wurtzite Al₀.₆₇Sc₀.₃₃N(0001) capacitor with short-circuited Pt(111) electrodes, 8 cation planes thick, ordered alloy with zigzag chains of the rarer cation, fcc Pt strained to fit the film, abrupt single-domain model, polarized from bottom to top, with one N moved from the film's outermost layer into the electrode at the bottom interface, one per 55 Å², neutral cell; PBEsol on r2SCAN+rVV10 geometries (remark: not checked against measurements; an electrode reconstructed); energy with that N displaced into the electrode, relative to leaving it in place: 1.88 eV
(0001)-oriented wurtzite Al₀.₆₇Sc₀.₃₃N between short-circuited rhodium-terminated RhAl(001) electrodes, 8 cation planes thick, ordered alloy with zigzag chains of the rarer cation, CsCl-type RhAl strained to fit the film, abrupt single-domain model, polarized from bottom to top, with one N moved from the film's outermost layer into the electrode at the top interface, one per 83 Å², neutral cell; RPBE on r2SCAN+rVV10 geometries (remark: not checked against measurements; the electrode is strained by up to 5.3%); energy with that N displaced into the electrode, relative to leaving it in place: 3.52 eV
wurtzite-phase Al₀.₆₇Sc₀.₃₃N (0001) layer between two grounded Ru (0001) contacts, 8 cation planes thick, ordered alloy with zigzag chains of the rarer cation, hcp Ru strained to fit the film, abrupt single-domain model, polarized from bottom to top, with one N moved from the film's outermost layer into the electrode at the top interface, one per 83 Å², neutral cell; PBEsol on r2SCAN+rVV10 geometries (remark: not checked against measurements); energy with that N displaced into the electrode, relative to leaving it in place: 2.66 eV
(0001)-oriented wurtzite AlN between short-circuited (110)-oriented NiAl electrodes, 8 cation planes thick, CsCl-type NiAl strained to fit the film, abrupt single-domain model, polarized from bottom to top, with one N moved from the film's outermost layer into the electrode at the bottom interface, one per 42 Å², neutral cell; r2SCAN+rVV10 (remark: not checked against measurements; the electrode is strained by up to 6.0%; an electrode reconstructed); energy with that N displaced into the electrode, relative to leaving it in place: 4.00 eV; defect-induced change in total Bader electron population of the bottom electrode's host atoms: -1.35; defect-induced change in total Bader electron population of the top electrode's host atoms: 0.06; Bader partial charge of the migrated N: -1.62 e; depth of the moved N beyond the electrode's first metal plane: 0.56 Å